With r2SCAN, we obtain for H at the (213̄1) twin GB in Ru (hcp) (solute concentration per unit boundary area: 1.07 nm⁻²) (remark: this method missed its lab check) an impurity segregation energy at its preferred segregation site, relative to its preferred site in bulk ruthenium (negative if bound) of -0.42 eV.